Simulation summary

When the ilmenite phase of RbNbO$_{3}$ (stress-free) is calculated with LDA (remark: not checked against measurements; the perovskite cell is probably only metastable; the ilmenite-type cell's phonons weren't tested), the energy difference ΔE relative to the perovskite structure is 59.9 meV per formula unit.